[PET-MAD-S 1.6 (machine-learned potential)] silver oxide Ag₂O₃ [Fdd2, no. 43], (1 1 0) face, 4.0-Å-thick slab: surface energy σ = 1.57 J m⁻²
[WC] intermetallic Ag₄Al [I4/m, no. 87], (1 1 0) face, 13.5-Å-thick slab (remark: doubtful: it includes the strain energy of another functional's geometry): surface energy σ = 1.26 J m⁻²
[PBEsol] CdZnS2 [P-4m2], (100) surface, 17.7 Å film: surface energy σ = 0.46 J m⁻²
[r2SCAN+D3(BJ)-ATM+SOC] francium copper arsenide FrCuAs [C2/m, no. 12], (0 1 0) face, 4.1-Å-thick slab (remark: doubtful: it includes the strain energy of another functional's geometry): surface energy σ = 0.67 J m⁻²
[r2SCAN+rVV10] Rh4CoNi5 [C2/m], (100) surface, 6.4 Å film (remark: doubtful: it includes the strain energy of another functional's geometry): surface energy σ = 2.67 J m⁻²
[PET-MAD-S 1.6+D3(BJ) (machine-learned potential)] magnesium cadmium telluride MgCd₂Te₃ [Cmc2₁, no. 36], (1 1 0) face, 4.5-Å-thick slab: surface energy σ = 0.36 J m⁻²
[PBEsol+D3] BiTeS [C2/m], (010) surface, 6.4 Å film (remark: doubtful: it includes the strain energy of another functional's geometry): surface energy σ = 0.71 J m⁻²
[HSE03] intermetallic NiSn₄ [P4/nbm, no. 125], (1 0 0) face, 9.4-Å-thick slab (remark: doubtful: it includes the strain energy of another functional's geometry): surface energy σ = 0.64 J m⁻²
[PBEsol] Po [R-3m, no. 166], (10-10) face, 9.6-Å-thick slab: surface energy σ = 0.42 J m⁻²
[HSE06] scheelite-type CaMoO4 [I41/a], (101) surface, 9.5 Å film: surface energy σ = 0.54 J m⁻²
[PET-OMat-S (machine-learned potential)] intermetallic La₄Zn₃Ga [R-3m, no. 166], (11-20) face, 13.1-Å-thick slab (remark: doubtful: the cell's symmetry or starting geometry may have kept it from a lower structure): surface energy σ = 0.66 J m⁻²
[r2SCAN] intermetallic Sc₂Zn₂Sn [P4/mbm, no. 127], (1 0 0) face, 13.6-Å-thick slab: surface energy σ = 1.30 J m⁻²
[HISS+SOC] intermetallic Nb₂Pd [Fmmm, no. 69], (1 0 0) face, 9.0-Å-thick slab (remark: doubtful: it includes the strain energy of another functional's geometry): surface energy σ = 2.51 J m⁻²
[r2SCAN] intermetallic Ti₂CoZn [P4/mmm, no. 123], (1 1 0) face, 6.3-Å-thick slab: surface energy σ = 1.74 J m⁻²
[LDA] N1 P1 Ti3 [Cmcm, no. 63], (1 1 0) face, 12.1-Å-thick slab (remark: doubtful: it includes the strain energy of another functional's geometry): surface energy σ = 2.77 J m⁻²
[r2SCAN+D3(BJ)] intermetallic Ru₂RhAl₃ [P4/mmm, no. 123], (1 1 0) face, 8.4-Å-thick slab: surface energy σ = 2.82 J m⁻²